Simulation summary

MoO₂Cl₂ on the fluorinated anatase TiO₂(101) surface, terminal F 5.2 nm⁻², bridging F 5.2 nm⁻², molecular adsorption, coverage 0.86 nm⁻²; r²SCAN+rVV10 (remark: at best metastable, as a reacted form is lower in r2SCAN+rVV10); d_min(Mo_ads···F_surf), nonbonded: 2.91 Å; largest change in Mo-O bond length on adsorption: 0.008 Å; largest change in Mo-Cl bond length on adsorption: 0.005 Å